{"compound": "wurtzite GaN", "space_group": "P63mc", "system": "Sn on Ga's site next to a vacancy of Ga, charge 0, spin 1, about Cs symmetry, nucleus: Ga with 4 N at 1.88 to 1.97 Å, 3.86 Å from the atom with the most spin", "method": "PBEsol on HSE06 geometries", "quadrupole coupling eQVzz/h of ⁶⁹Ga [MHz]": -19.7, "net spin on the atom (in its Voronoi cell) [electrons]": -0.001}